Calculated properties

Crystal & Space group & Case & Functional & Remark & Result \\
\hline
Sc₂Ge₂S₅ & P3̄m1, #164 & atomically thin sheet, 1 ML & LAK & - & valence band maximum below the vacuum level 6.19 eV \\
SeS₂ & C2, #5 & - & rev-vdW-DF2 & doubtful: the cell and its end members may not have kept one structure & ΔH_mix from the P3121 end members S and Se 23.48 meV atom⁻¹ \\
Ga-Sn compound Ga₃Sn & Cm, #8 & - & PBE+D3(BJ) & doubtful: it includes the strain energy of another functional's geometry & heat of formation 0.04 eV/atom \\
Ir3Rh & C2/m & - & r2SCAN & - & density of states N(E) averaged over approximately EF ± 0.2 eV 0.919 states/eV per atom; average Fermi velocity 5.931 10⁵ m/s \\
MnZnCl₄ (manganese zinc chloride) & - & atomically thin sheet & PBE+U & - & total magnetic moment per atom 0.83 Bohr magnetons per atom \\
C15 MgZn₂ & Fd3̄m, #227 & neutral interstitial H (Hᵢ), in the magnesium-rich limit, using a cell of 24 atoms & PET-MAD-S 1.6 (machine-learned potential) & - & formation energy E_f 0.85 eV \\
GaAlPSb & R3m, #160 & neutral Ga vacancy (VGa), (0001) biaxial strain ε = -2.25% (indexed on the ordered crystal's axes), 28 atoms per cell & RPBE & - & density of states N(E) averaged over approximately EF ± 0.4 eV 0.233 states/eV per atom \\
Tl₂AlInSe₄ (thallium aluminum indium selenide) & I4̄2m, #121 & (100) face, 4.0 Å thick & HSE06@PBE & - & CBM depth below vacuum 4.41 eV \\